crystal	symmetry	system	method	remark	result
aluminium nitride	-	B at the Al position	r2SCAN with HSE06 band edges + a polaron self-interaction correction	such peaks were too low in GaN	emission peak if radiative (electron capture at charge +1) 3.39 eV
fully dehydroxylated α-quartz SiO2(0001) surface terminated by siloxane bridges	-	reaction ZrCp(NMe2)3 → Zr(C5H5)(NMe2)2* + NMe2* (dissociative adsorption), 1.44 nm² supercell	rev-vdW-DF2//r2SCAN+rVV10	not checked against measurements	adsorption energy before reaction (negative if bound) -0.62 eV
monoclinic hafnium dioxide	P2_1/c	Sr at the Hf position neighboring a H interstitial, charge 0, spin 1/2, about C1 symmetry, nucleus: Hf with 7 O at 1.97 to 2.32 Å, 2.1 Å from the atom with the most spin	r2SCAN on HSE06 geometries	this charge is never the stable one	net spin on the atom (in its Voronoi cell) -0.011 electrons
platinum dialuminide	Fm-3m	-	r²SCAN	not checked against measurements	bulk ballistic conductance per area at 300 K (along [100]) 0.921 ×10¹⁵ S/m²
amorphous In-Ga-Zn oxide (In:Ga:Zn = 3:1:1)	-	Ga atom (bonded to 4 O; 3.47 Å from the defect) at an O vacancy with one H 2.2 Å away (charge -1; as H on metal; the missing O was bonded to 4 In; the metals nearest to the vacant site are In at 1.8 Å, In at 2.0 Å, In at 2.4 Å, In at 2.6 Å and In at 3.7 Å)	HSE06 on r2SCAN geometries	such values missed their lab check; a learned potential made the glass; it may ionize in a larger cell; metals trap two of the electrons, and in HSE06 such forms are almost never as stable as charge +1	quadrupole coupling C_Q of ⁷¹Ga 12.9 MHz
Al(N(CH3)2)(acac) adsorbed on Al/Cu-terminated θ-CuAl2(101)	-	acac: acetylacetonate	optB88-vdW//rev-vdW-DF2	the same calculation in rev-vdW-DF2 missed its lab check	formation energy (against Al(s), CH4(g), H2O(g), NH3(g) and H2(g)) 2.98 eV
the gas-phase oxidative addition Cu(acac) + Si2H6 → Cu(SiH3)2(acac)	-	acac: acetylacetonate	ωB97M-V//ωB97X-D3(BJ)	this method missed its lab check on activation energies	activation enthalpy at 298 K (from separated reactants, singlet path) -74.5 kJ/mol
bare Ir(111)	-	band of the antisymmetric C-H stretch of CH3 bonded to C (one mode per cell) at the reacting site after the step Pt(MeCp)Me3 → Pt(MeCp)Me2* + Me*, 1.0 nm² cell	GGA-PBEsol	other bonds also changed, which the equation doesn't show; the product may have lower forms	mean length of the stretching bonds 1.102 Å
Ge(100)-(2×1), with one OH and one H on each dimer, and every OH on the same side of the row	-	band of the bend of OH bonded to Ge (mixed with the antisymmetric N-C stretch of CH3 bonded to N; rock of CH3 bonded to N; one mode per cell) at the reacting site after the step O-H* + Hf(NMe2)4 → O-Hf(NMe2)3* + HNMe2, 1.3 nm² cell	rev-vdW-DF2	not checked against measurements; the product may have lower forms	infrared intensity (per cell, field normal to the surface) 18 km/mol
amorphous phase of In-Ga-Zn-O with 1:3:6 cation stoichiometry	-	Zn atom (bonded to 4 O at 1.94 to 2.05 Å) (the higher in coupling of 2 such), melt-quench model no. 7, without defects	HSE06 on r2SCAN geometries	such values missed their lab check; a learned potential made the glass	quadrupole coupling C_Q of ⁶⁷Zn 11.6 MHz
amorphous In-Zn oxide (In:Zn = 5:1)	-	O atom (neighbours Zn at 1.94 Å (which has 4 O), In at 2.10 Å (6 O), In at 2.29 Å (5 O), In at 2.34 Å (5 O)), defect-free, quenched sample 7, rearranged to a lower form, 1 eV broadening, energy scale calibrated to ZnO's measured peak	r2SCAN with a full core hole	such values missed their lab check; a learned potential made the glass	onset of the O K-edge absorption (where the cross-section reaches 0.25 Mb) 531.53 eV; centroid of the O K-edge absorption (over 528 to 548 eV) 538.17 eV; peak energy of the O K-edge absorption (1st of 3 peaks) 533.6 eV; peak energy of the O K-edge absorption (2nd of 3 peaks) 538.0 eV; peak energy of the O K-edge absorption (3rd of 3 peaks) 540.2 eV
single Nb-for-Ru substitution 4.2 Å under the mixed Al–Ru termination of RuAl(110)	-	-	BEEF-vdW on rescaled rev-vdW-DF2 geometries	the same calculation in rev-vdW-DF2 missed its lab check on pure metals	substitution energy (Nb taken from solid Nb, Ru returned to solid Ru) 0.56 eV
rutile tin(IV) oxide	P4_2/mnm	Ga at the Sn position neighboring Ta at the Sn position, charge +1, spin 1/2, about Cs symmetry, nucleus: Sn with 6 O at 2.06 to 2.07 Å, 4.66 Å from the atom with the most spin	DD-PBE0 on HSE06 geometries	the isotropic part lacks core polarization	isotropic ¹¹⁹Sn hyperfine coupling a 13.4 MHz; axial ¹¹⁹Sn hyperfine coupling b (A∥ = a + 2b) 0.38 MHz
acetylacetone (enol) adsorbed on bare Cu(110)	-	coverage 0.93 per nm², intact	r2SCAN+rVV10	this method missed its lab check	adsorption energy (negative if bound) -1.26 eV
HfZrO4	Pc	Fe on Hf's site, net spin 5 μB at charge -1 and 4 μB at charge -2	r²SCAN	-	mass-weighted displacement ΔQ between the charge states (-1/-2) 1.49 amu^½ Å; largest displacement of an atom between the charge states (-1/-2) 0.16 Å
4H-carborundum	-	S at the C position neighboring a native C interstitial, 4H polytype, charge +1, C1 symmetry, local vibrational mode: the highest of 2 found about its light atoms, mainly a stretch of C-C	r²SCAN	-	harmonic wavenumber 1398 cm-1; harmonic wavenumber (¹³C in place of ¹²C at the defect's C) 1365 cm-1; harmonic wavenumber (¹³C in place of ¹²C at a C 1.42 Å from the defect's C) 1381 cm-1
silicon interstitial in the subsurface region of Al3Ti(110) (Al-terminated)	-	1.4 Si atoms/nm², lowest-energy site within 2.15 Å below the surface	rev-vdW-DF2	this method missed its lab check on pure metals; metastable, as a structure with a displaced host atom lies over 1 eV lower	absorption energy (Si taken from solid Si, negative if exothermic) 1.43 eV
zinc-blende SiGe	F-43m	Fe on Si's site, an ordered alloy, charge -2, spin 2, about Td symmetry, nucleus: Ge with 4 Si at 2.40 Å, 8.21 Å from the atom with the most spin, mean of 24 alike	HSE	the isotropic part lacks core polarization	isotropic ⁷³Ge hyperfine coupling a 0.97 MHz; axial ⁷³Ge hyperfine coupling b (A∥ = a + 2b) -0.01 MHz
NO on Ru(0001) + 1.9 chd/nm² precoverage	-	1.59 nm² cell, chd: 1,3-cyclohexadiene	optB88-vdW//rev-vdW-DF2	the same calculation in rev-vdW-DF2 missed its lab check on clean surfaces; the clean surface's cell may differ in width	change in adsorption energy from the clean surface (positive if weaker) -0.19 eV
amorphous ternary oxide containing gallium and zinc in a mole ratio of 2 to 1	-	Zn atom (neighbours O at 2.01, 2.01, 2.01 and 2.01 Å; nearest metal Zn at 2.72 Å; 6.38 Å from the defect) at an O vacancy holding one H (charge 0; as H on metal; the missing O was bonded to 2 Ga and 1 Zn; nearest metals Ga at 1.8 Å, Ga at 1.9 Å, Zn at 3.3 Å, Ga at 3.3 Å and Ga at 3.3 Å)	LAK on r2SCAN geometries	not checked against measurements; a learned potential made the glass; the structure isn't a minimum in HSE06; it may ionize in a larger cell; the isotropic part lacks core polarization; this form is never the stable one in HSE06	isotropic ⁶⁷Zn hyperfine coupling 22.5 MHz; principal ⁶⁷Zn hyperfine value (smallest in size) 22.0 MHz; principal ⁶⁷Zn hyperfine value (middle in size) 22.1 MHz; principal ⁶⁷Zn hyperfine value (largest in size) 23.3 MHz
dissociation of adsorbed MoI4 into adsorbed MoI3 and I on NH-precovered Mo(110) (10.7 NH per nm²)	-	surface cell area 1.12 nm²	harmonic transition-state theory on r2SCAN+rVV10//rev-vdW-DF2	the same calculation in rev-vdW-DF2 missed its lab check on clean surfaces' barriers; the barrier may be far too high, as the path may not begin at the reactant's lowest pose; the layer rearranges into a higher form than its reference, and a lower one may exist; may be too fast, as any rise to the separated fragments isn't counted	log10 of the reaction probability per collision from the gas (300 °C, if the layer doesn't block it) 0.0
monoclinic ZrO2	P21/c	Hf on Zr's site next to Nb on Zr's site, charge -1, spin 1, about C1 symmetry, nucleus: O with 2 Zr at 2.14 to 2.23 Å, 1 Hf at 2.19 Å and 1 Nb at 2.23 Å, 2.23 Å from the atom with the most spin	HSE	-	principal ¹⁷O hyperfine value (smallest in size) 1.49 MHz; principal ¹⁷O hyperfine value (middle in size) -1.76 MHz; principal ¹⁷O hyperfine value (largest in size) 4.60 MHz; core-polarization part of the isotropic ¹⁷O hyperfine coupling 1.09 MHz
ZnInGaO4	R3m	Na on Zn's site, ordered model, charge -1, no free-carrier scattering, 1e20 defects/cm³, 300 K, relaxation-time approximation	PBEsol (partly with r2SCAN force constants) + T-matrix and Boltzmann transport	the same calculation in r2SCAN missed its lab check on dopants that give free carriers; the defect's scattering is probably a little low; the change in the bonds probably reaches beyond the atoms calculated; the real, disordered material conducts heat much less well	phonon mean free path (below which 50% of the heat is carried) 190 nm
reconstruction of the clean β-phase Si3N4 (0001) face, decorated with 18.7 hydrogen adatoms per nm²	-	1.50 nm² surface cell	r2SCAN+rVV10	a rebuilt layer, which a real surface needn't reach; from a provisional projection	mean ICOHP of the intact back bonds to Si before the modification (surface N bonded to 1 H of the added atoms) -8.43 eV; mean ICOHP of the intact back bonds to Si after the modification (surface N bonded to 1 H of the added atoms) -8.31 eV
initially bare anatase TiO2(001), after replacing 3.1 O per nm² by S	-	reaction O(surface) + H2S(g) → S(surface) + H2O(g), 1.28 nm² cell	RPBE//r2SCAN+rVV10	not checked against measurements; the starting surface has a lower form	mean reaction energy (from 1.6 per nm² up to this coverage) -0.17 eV
amorphous phase of In-Ga-Zn-O with 1:3:2 cation stoichiometry	-	O atom (bonded to 1 In and 2 Ga at 1.84 to 2.18 Å), melt-quench model no. 8, without defects	r²SCAN	such values missed their lab check; a learned potential made the glass	quadrupole coupling C_Q of ¹⁷O 4.64 MHz; field-gradient asymmetry η 0.44
ordered In0.5Al0.5P	P-4m2	Na at the In position	HSE	-	emission width at 300 K (electron capture at charge -1) 0.25 eV
O interstitial near the amorphous HfO2/amorphous InGa3Zn2O8 interface	-	d = 0.1 Å into a-HfO2 (interface 2), coordination 1 In + 2 O for charge +2 and 2 Ga + 1 In + 1 Zn for charge -2	HSE	one site in one model; the defect moves or rebonds away from this site	net spin moment (charge state 0) 0.00 μB; length of the O atom's shortest bond, to Ga (charge state 0) 1.880 Å; intrinsic atomic orbital (IAO) charge of the O atom (charge state 0) -0.85 e
CH3CC(a) → CH2CC(a) + H(a) on the Al-terminated (100) face of NiAl	-	-	RPBE//rev-vdW-DF2	-	activation barrier from the adsorbed reactant 1.33 eV
amorphous ternary oxide containing gallium and zinc in a mole ratio of 5 to 1	-	Zn atom (bonded to 4 O; 3.02 Å from the defect) at interstitial H (charge -1; as a hydroxyl; nearest metals Ga at 2.4 Å, Ga at 2.5 Å, Ga at 2.5 Å, Ga at 2.7 Å and Ga at 2.9 Å)	LAK on r2SCAN geometries	such values missed their lab check; a learned potential made the glass; metals trap two of the electrons; includes a lasting rearrangement of the glass	quadrupole coupling C_Q of ⁶⁷Zn -13.9 MHz
Si(110), with one H on each top Si atom	-	etch step (*Si)SiF3 + HCl(g) → *SiH + SiClF3(g) (HCl breaking the last Si-Si back bond; once the site has reacted with 2 HF), 1.25 nm² cell	HSE06-D3(BJ)//r2SCAN+rVV10 with a ωB97M-V cluster correction	not checked against measurements	adsorption energy before reaction (negative if bound) -0.18 eV
hafnium(IV) silicate	I4_1/amd	Ge at the Hf position, net spin moment: 1 μB for charge +1, 0 μB for charge 0	HISS	such values missed their lab check	vertical emission energy if radiative (electron capture at charge +1) 5.60 eV; vertical photoionization energy (hole release from charge +1) 2.61 eV